1. Pd4Au5 in C2/m, No. 12: DFT-r2SCAN mass per unit volume 15.90 g/cm³, average nearest-neighbor distance 2.828 Å, b-axis lattice constant 4.030 Å, conventional unit-cell parameter β 108.1 degrees, average distance from the Au site to its 12 nearest neighbors 2.851 Å
2. ordered NaZnAs0.5P0.5 in P-4m2, No. 115: DFT-r2SCAN mass per unit volume 4.021 g/cm³, average nearest-neighbor distance 2.655 Å, a-axis length 4.354 Å, lattice constant c 6.156 Å, average distance from the Zn site to its 10 nearest neighbors 2.914 Å
3. KNiSbBr2Cl4 in C2, No. 5: DFT-HSE06 mass per unit volume 3.103 g/cm³, average nearest-neighbor distance 2.574 Å, a-axis length 6.829 Å, b-axis lattice constant 11.53 Å, lattice constant c 7.099 Å, conventional unit-cell parameter β 93.52 degrees
4. MnNi2Al5 in I4/mmm, No. 139: DFT-PBEsol mass per unit volume 4.923 g/cm³, average nearest-neighbor distance 2.523 Å, a-axis length 3.849 Å, lattice constant c 13.99 Å, average distance from the Ni site to its 12 nearest neighbors 2.557 Å
5. YAu2Sn in Fm-3m, No. 225: DFT-PBEsol mass per unit volume 12.00 g/cm³, average nearest-neighbor distance 3.001 Å, a-axis length 6.931 Å, average distance from the Y site to its 8 nearest neighbors 3.001 Å
6. TiS2 in C2/m, No. 12: DFT-HSE06 mass per unit volume 2.841 g/cm³, average nearest-neighbor distance 2.303 Å, a-axis length 14.64 Å, b-axis lattice constant 4.746 Å, lattice constant c 7.860 Å, conventional unit-cell parameter β 106.5 degrees [measured: TiS2 (P-3m1): density = 3.22 g/cm³ (293 K)]
7. WMo2VO8 in P2/m, No. 10: DFT-r2SCAN mass per unit volume 7.193 g/cm³, average nearest-neighbor distance 1.945 Å, a-axis length 4.849 Å, b-axis lattice constant 2.727 Å, lattice constant c 9.685 Å, conventional unit-cell parameter β 90.38 degrees
8. Pd5Bi in Cmme, No. 67: DFT-PBEsol mass per unit volume 12.83 g/cm³, average nearest-neighbor distance 2.781 Å, a-axis length 5.682 Å, b-axis lattice constant 7.827 Å, lattice constant c 8.626 Å, average distance from the Bi site to its 8 nearest neighbors 2.825 Å
9. MnFe5Al4 in P4/mmm, No. 123: DFT-PBEsol (remark: doubtful) mass per unit volume 6.518 g/cm³, average nearest-neighbor distance 2.428 Å, a-axis length 2.815 Å, lattice constant c 14.21 Å, average distance from the Mn site to its 8 nearest neighbors 2.391 Å
10. CoPtRu2Si5 in P3m1, No. 156: DFT-r2SCAN mass per unit volume 7.528 g/cm³, average nearest-neighbor distance 2.314 Å, a-axis length 3.645 Å, lattice constant c 11.43 Å, average distance from the Ru site to its 8 nearest neighbors 2.516 Å
11. Co4Pd5 in I4/mmm, No. 139: DFT-PBEsol mass per unit volume 10.99 g/cm³, average nearest-neighbor distance 2.486 Å, a-axis length 7.870 Å, lattice constant c 3.747 Å, average distance from the Pd site to its 12 nearest neighbors 2.665 Å
12. ZrCr2SiC4 in P3m1, No. 156: DFT-r2SCAN mass per unit volume 4.884 g/cm³, average nearest-neighbor distance 1.930 Å, a-axis length 3.286 Å, lattice constant c 9.869 Å, average first-shell bond length around the Cr site 1.908 Å
13. Cr3Sn in Pm-3n: DFT-r2SCAN mass per unit volume 8.497 g/cm³, average nearest-neighbor distance 2.447 Å, a-axis length 4.753 Å, average distance from the Cr site to its 14 nearest neighbors 2.762 Å
14. Ru9Co in P-6m2, No. 187: DFT-r2SCAN mass per unit volume 12.07 g/cm³, average nearest-neighbor distance 2.616 Å, a-axis length 2.699 Å, lattice constant c 21.12 Å, average distance from the Co site to its 12 nearest neighbors 2.634 Å
15. InHfTi2N4 in P2/m, No. 10: DFT-r2SCAN mass per unit volume 8.479 g/cm³, average nearest-neighbor distance 2.194 Å, a-axis length 5.428 Å, b-axis lattice constant 3.127 Å, lattice constant c 5.456 Å, conventional unit-cell parameter β 109.7 degrees
16. Sr2PtAuIn12 in I4/mmm: DFT-r2SCAN mass per unit volume 7.654 g/cm³, average nearest-neighbor distance 2.898 Å, a-axis length 6.769 Å, lattice constant c 18.42 Å, average first-shell bond length around the In site 3.077 Å
17. TlNa4Cl5 in Immm: DFT-HSE06 mass per unit volume 3.102 g/cm³, average nearest-neighbor distance 2.829 Å, a-axis length 4.066 Å, b-axis lattice constant 5.988 Å, lattice constant c 20.83 Å, average distance from the Tl site to its 6 nearest neighbors 3.109 Å
18. Ag2Cu2CrTe4 in C2/m, No. 12: DFT-r2SCAN mass per unit volume 7.379 g/cm³, average nearest-neighbor distance 2.682 Å, a-axis length 14.72 Å, b-axis lattice constant 3.998 Å, lattice constant c 7.875 Å, conventional unit-cell parameter β 118.5 degrees
19. CH2P4 in P1, No. 1: r²SCAN+D3(BJ) mass per unit volume 1.712 g/cm³, average nearest-neighbor distance 1.549 Å, a-axis length 4.111 Å, b-axis lattice constant 6.095 Å, lattice constant c 6.120 Å, average first-shell bond length around the P site 1.942 Å
20. AgCrF5 in Immm, No. 71, spins antiparallel between neighbouring (110) planes: DFT-PBEsol mass per unit volume 4.183 g/cm³, average nearest-neighbor distance 1.892 Å
21. Ir4AgCu in Amm2: DFT-r2SCAN mass per unit volume 18.21 g/cm³, average nearest-neighbor distance 2.627 Å, a-axis length 4.492 Å, b-axis lattice constant 8.038 Å, lattice constant c 4.751 Å, average distance from the Ir site to its 12 nearest neighbors 2.723 Å
22. CaZnGe in P63/mmc: DFT-PBEsol mass per unit volume 4.705 g/cm³, average nearest-neighbor distance 2.693 Å, a-axis length 4.249 Å, lattice constant c 8.042 Å, average distance from the Ca site to its 12 nearest neighbors 3.172 Å
23. Au2CuSn4 in R-3m, No. 166: DFT-r2SCAN mass per unit volume 9.743 g/cm³, average nearest-neighbor distance 2.713 Å, a-axis length 4.468 Å, lattice constant c 27.57 Å, average distance from the Cu site to its 8 nearest neighbors 2.761 Å
24. Ba4W2SO7 in C2/m, No. 12: DFT-r2SCAN mass per unit volume 7.476 g/cm³, average nearest-neighbor distance 2.237 Å, a-axis length 5.898 Å, b-axis lattice constant 13.61 Å, lattice constant c 5.888 Å, conventional unit-cell parameter β 94.45 degrees
25. SnBi2ZrO6 in R3, No. 146: DFT-HSE06 mass per unit volume 7.827 g/cm³, average nearest-neighbor distance 2.178 Å, a-axis length 6.038 Å, lattice constant c 14.59 Å, average distance from the Sn site to its 6 nearest neighbors 2.455 Å
26. ZrFeCo4 in F-43m, No. 216, (001) plane strained biaxially by -2.4%: DFT-PBEsol mass per unit volume 8.884 g/cm³, average nearest-neighbor distance 2.408 Å, shortest Co–X distance (X in the first shell) 2.263 Å, longest Co bond length in the first coordination shell 2.354 Å, perpendicular strain ε_⊥ along the (001) normal 2.620 %
27. Li3AsSSe3 in Amm2, No. 38, Cm ordered phase, 42% dissimilar pairs: DFT-r2SCAN mass per unit volume 3.250 g/cm³, average nearest-neighbor distance 2.341 Å, a-axis length 8.206 Å, b-axis lattice constant 7.973 Å, lattice constant c 11.39 Å
28. MgMn3Se2Te2 in P3m1, No. 156: DFT-r2SCAN mass per unit volume 4.269 g/cm³, average nearest-neighbor distance 2.632 Å, a-axis length 4.374 Å, lattice constant c 14.14 Å, average distance from the Mn site to its 4 nearest neighbors 2.646 Å
29. La2Pd2O7 in Fd-3m: DFT-HSE06 mass per unit volume 7.019 g/cm³, average nearest-neighbor distance 2.088 Å, a-axis length 10.45 Å, average distance from the Pd site to its 6 nearest neighbors 2.023 Å
30. PtCoSn in C2/m: DFT-PBEsol mass per unit volume 13.65 g/cm³, average nearest-neighbor distance 2.650 Å, a-axis length 8.972 Å, b-axis lattice constant 3.805 Å, lattice constant c 5.489 Å, conventional unit-cell parameter β 104.6 degrees
31. HfCo3 in Pm-3m: DFT-PBEsol mass per unit volume 11.98 g/cm³, average nearest-neighbor distance 2.592 Å, a-axis length 3.665 Å, average distance from the Hf site to its 12 nearest neighbors 2.592 Å
32. CoCu3Al8 in C222, No. 21: DFT-r2SCAN mass per unit volume 4.575 g/cm³, average nearest-neighbor distance 2.454 Å, a-axis length 4.749 Å, b-axis lattice constant 8.376 Å, lattice constant c 8.494 Å, average distance from the Co site to its 10 nearest neighbors 2.465 Å